[HSE] (110) La2AsSe surface (P4/mmm), 9.1 Å film (remark: doubtful: it includes the strain energy of another functional's geometry): surface energy per unit area = 0.56 J/m2
[PET-MAD-S 1.6 (machine-learned potential)] (10-10) TiIr3 surface (P63/mmc), 9.5 Å film: surface energy per unit area = 2.95 J/m2
[GGA-PBEsol] (100) La2Al2Ge surface (Cmcm), 8.2 Å film (remark: doubtful: the cells may differ in a second way, such as a distortion that only some of them made, so their differences needn't come from the stated change): surface energy per unit area = 1.10 J/m2
[r²SCAN] (010) Ba2CaAg2S4 surface (C2/m), 4.0 Å film: surface energy per unit area = 0.51 J/m2
[HSE] (100) orthorhombic perovskite yttrium indium oxide surface, 5.8 Å film: surface energy per unit area = 1.28 J/m2
[r²SCAN] (11-20) HgGeSe surface (P3m1), 3.9 Å film (remark: doubtful: it includes the strain energy of another functional's geometry): surface energy per unit area = 0.16 J/m2
[HSE] (110) MnAgAl2 surface (P4/mmm), 5.9 Å film (remark: doubtful: it includes the strain energy of another functional's geometry): surface energy per unit area = 1.20 J/m2
[PET-OMAD-S (machine-learned potential)] LiScPdSn (F-43m), (110) surface, 11.4 Å film: surface energy per unit area = 1.17 J/m2
[r²SCAN] (100) Sc4TiN4 surface (I4/m), 10.4 Å film: surface energy per unit area = 1.96 J/m2
[PET-OMat-S (machine-learned potential)] (010) La2ZnIrO6 surface (P21/c), 8.6 Å film: surface energy per unit area = 1.12 J/m2
[MACE-MPA-0 (machine-learned potential)] (11-20) NaPrS2 surface (R-3m), 8.1 Å film: surface energy per unit area = 0.74 J/m2
[r²SCAN+rVV10] (100) LaPd2GaGe surface (P4/nmm), 4.3 Å film: surface energy per unit area = 1.40 J/m2
[r²SCAN] (0001) NbRu3 surface (P63/mmc), 6.5 Å film: surface energy per unit area = 2.42 J/m2
[vdW-DF-cx] Ba5Ca (P4/mmm), (110) surface, 10.3 Å film (remark: doubtful: it includes the strain energy of another functional's geometry): surface energy per unit area = 0.57 J/m2
[PET-MAD-S 1.6+D3(BJ) (machine-learned potential)] (101) Rb2ZrCl4Br2 surface (I4/m), 17.9 Å film: surface energy per unit area = 0.15 J/m2
[HSE] TaW5 (C2/m), (100) surface, 4.8 Å film (remark: doubtful: it includes the strain energy of another functional's geometry): surface energy per unit area = 4.81 J/m2